Simulation summary

Formula	Space group	System	Method	Remark	Result
CoOs3Ga	Cm	-	MACE-MPA-0 (machine-learned potential)	-	enthalpy of formation 0.15 eV atom⁻¹
Pd₄Cu₅(110) slab	I4/mmm, tetragonal	slab thickness = 22.6 Å	vdW-DF2	-	N(E) within ~0.2 eV of E_F 0.467 states/eV per atom
InGa₆P₃As₄	R3m, rhombohedral	point defect Ge_Ga (site 1 of 6), 1 out of 18	PET-OMat-S+D3(BJ) (machine-learned potential)	-	substitution energy 1.16 eV
TiMnSb(100) slab	P4/nmm, tetragonal	slab thickness = 4.1 Å	GGA-PBEsol	-	calculated energy band gap 0.00 eV
PdTeI	P4₂/mmc, tetragonal	point defect Br_Te, 1 out of 8	GGA-PBEsol	-	substitution energy 0.17 eV
La₄Pd₄Zn₃Sn	Pm, monoclinic	-	rev-vdW-DF2	-	N(E) within ~0.4 eV of E_F 0.568 states/eV per atom
YZnPS	-	point defect As_S in a sheet, 1 out of 8	HISS	doubtful	E_vac − E_CBM 5.63 eV
HgGeSe(100) slab	Pmn2₁, orthorhombic	slab thickness = 11.6 Å	r²SCAN	-	E_vac − E_CBM 4.09 eV
HfTi3Se8	P1	-	r²SCAN	-	volume 21.1 Å³/atom
purple plague (gold dialuminide)	-	point defect Sb_Al, 1 out of 16	DFT-LDA	doubtful: it includes the strain energy of another functional's geometry	substitution energy 1.32 eV
LaPt₄Zn₂Al	R-3m, rhombohedral	neutral point defect V_Pt (4-fold site), 32-site supercell, all Δμ = 0 relative to the elemental phases	r²SCAN	-	E_form 1.24 eV
Cu₄Ge₂S₂Te₃Se	P1, triclinic	-	r²SCAN	-	average bond length from Te to its 4 closest atoms 2.566 Å
YSI	Pmmn, orthorhombic	two-dimensional (2D) nanosheet, 1 monolayer	HSE06+D3	-	E_vac − E_VBM 7.30 eV
Ba₈Sr₃CaN₄Bi₄	I4/mmm, tetragonal	-	SevenNet-0 (machine-learned potential)	-	volume 33.2 Å³/atom
La₂Pd₃ZnGe₄	C222, orthorhombic	point defect Cu_Ge (site 2 of 3), 1 out of 12	r²SCAN	-	substitution energy 0.77 eV
MoRh₄Pt₄	I4/mmm, tetragonal	-	SevenNet-0 (machine-learned potential)	-	enthalpy of formation -0.15 eV atom⁻¹